We ran detailed balance with unit sticking on optB88-vdW//rev-vdW-DF2 on AlF3 on the (100) surface of rhodium (remark: the same calculation in rev-vdW-DF2 missed its lab check on binding energies) and found that its log10 of the desorption rate constant in s⁻¹ at 200 °C is 1.5, its log10 of the desorption rate constant in s⁻¹ at 300 °C is 3.9 and its log10 of the desorption rate constant in s⁻¹ at 400 °C is 5.6.